With DFT-r2SCAN, we obtain for Ir6Zn5Ga (Immm) a bulk resistivity times mean free path along the axis where the product is largest of 8.76 ×10⁻¹⁶ Ω m².

Calculations on MoPd$_{5}$Au$_{4}$ (P4/mmm) with DFT-r2SCAN yield a bulk resistivity times mean free path along the axis where the product is largest of 22.2 ×10⁻¹⁶ Ω m².

Calculations on Y$_{3}$Mg$_{3}$ZnGa$_{2}$ (P$\bar{6}$2m) with DFT-r2SCAN yield a bulk resistivity times mean free path along the axis where the product is largest of 57.0 ×10⁻¹⁶ Ω m².

With DFT-r2SCAN, we obtain for CaPtRhO6 (P-31c) a bulk resistivity times mean free path along the axis where the product is largest of 167 ×10⁻¹⁶ Ω m² and a transport spin polarisation of -100 %.

With DFT-r2SCAN, we obtain for Sc2PdAl (P4/mmm) a bulk resistivity times mean free path along the axis where the product is largest of 21.1 ×10⁻¹⁶ Ω m².

Calculations on Rh$_{5}$Ir$_{6}$Zn (Immm) with DFT-r2SCAN yield a bulk resistivity times mean free path along the axis where the product is largest of 12.1 ×10⁻¹⁶ Ω m².

With DFT-r2SCAN, we obtain for ZrFeNi (Imma) a bulk resistivity times mean free path along the axis where the product is largest of 26.0 ×10⁻¹⁶ Ω m².

Calculations on Rh$_{3}$PtGa (C2/c) with DFT-r2SCAN yield a bulk resistivity times mean free path along the axis where the product is largest of 17.1 ×10⁻¹⁶ Ω m².

Calculations on Ra$_{5}$HO$_{4}$ (C2/m) with DFT-r2SCAN yield a bulk resistivity times mean free path along the axis where the product is largest of 46.0 ×10⁻¹⁶ Ω m².

Calculations on Pt$_{7}$Ga$_{3}$ (C2/m) with DFT-r2SCAN yield a bulk resistivity times mean free path along the axis where the product is largest of 33.3 ×10⁻¹⁶ Ω m².

With DFT-r2SCAN, we obtain for LaZrGa$_{3}$ (Cmcm) a bulk resistivity times mean free path along the axis where the product is largest of 85.1 ×10⁻¹⁶ Ω m².

With DFT-r2SCAN, we obtain for ordered MgGa$_{1.5}$Al$_{1.5}$ (Pmmm) a bulk resistivity times mean free path along the axis where the product is largest of 7.71 ×10⁻¹⁶ Ω m².

With DFT-r2SCAN, we obtain for Sc$_{6}$Pt$_{5}$Sn (P2/m) a bulk resistivity times mean free path along the axis where the product is largest of 19.8 ×10⁻¹⁶ Ω m².

With DFT-r2SCAN, we obtain for MgRh$_{6}$GeAs$_{3}$ (P$\bar{6}$m2) a bulk resistivity times mean free path along the axis where the product is largest of 21.3 ×10⁻¹⁶ Ω m².

With DFT-r2SCAN, we obtain for Sc$_{6}$Ir$_{2}$In (Immm) a bulk resistivity times mean free path along the axis where the product is largest of 52.4 ×10⁻¹⁶ Ω m².

With DFT-r2SCAN, we obtain for Ba2EuReO6 (I4/m) a bulk resistivity times mean free path along the axis where the product is largest of 46.9 ×10⁻¹⁶ Ω m² and a transport spin polarisation of 100 %.

With DFT-r2SCAN, we obtain for Ta$_{5}$RuPt$_{4}$ (P4/mmm) a bulk resistivity times mean free path along the axis where the product is largest of 20.3 ×10⁻¹⁶ Ω m².

Calculations on Ti$_{4}$Ta$_{2}$Si$_{3}$C$_{3}$ (C2/c) with DFT-r2SCAN yield a bulk resistivity times mean free path along the axis where the product is largest of 17.5 ×10⁻¹⁶ Ω m².

Calculations on Ir5InGa4 (P4/mmm) with DFT-r2SCAN yield a bulk resistivity times mean free path along the axis where the product is largest of 17.0 ×10⁻¹⁶ Ω m².

Calculations on La$_{3}$Fe$_{2}$Ga$_{3}$ (C2/m) with DFT-r2SCAN yield a bulk resistivity times mean free path along the axis where the product is largest of 27.5 ×10⁻¹⁶ Ω m² and a transport spin polarisation of 9 %.

With DFT-r2SCAN, we obtain for CaLa2Ga6 (P6/mmm) a bulk resistivity times mean free path along the axis where the product is largest of 26.8 ×10⁻¹⁶ Ω m².

Calculations on Ti3CNS (P-3m1) with DFT-r2SCAN yield a bulk resistivity times mean free path along the axis where the product is largest of 21.8 ×10⁻¹⁶ Ω m².

With DFT-r2SCAN, we obtain for Ba$_{8}$NiAu$_{3}$ (C222) a bulk resistivity times mean free path along the axis where the product is largest of 41.3 ×10⁻¹⁶ Ω m².

With DFT-r2SCAN, we obtain for TiRuSi (Ima2) a bulk resistivity times mean free path along the axis where the product is largest of 70.2 ×10⁻¹⁶ Ω m².